Computed values

| compound | case | method | remark | result |
|---|---|---|---|---|
| doubly H-occupied O vacancy in amorphous indium zinc oxide (In/Zn = 1/5) | 6 sampled sites that can trap electrons, Fermi level at the conduction band minimum | HISS | a learned potential made the glass; not checked against measurements | fraction of sites with thermodynamically stable charge state +2 83 %; fraction of sites with thermodynamically stable charge state 0 17 % |
| doubly H-occupied O vacancy in amorphous indium zinc oxide (In/Zn = 1/1) | 7 sampled sites that can trap electrons, Fermi level at the conduction band minimum | HISS | a learned potential made the glass; not checked against measurements | fraction of sites with thermodynamically stable charge state +2 100 % |